Computed values

At the r2SCAN level, Ca3Ge4Ru4 [I-43m] shows a reflectance trough wavelength of 480 nm and a reflectance at the dip of 33 %.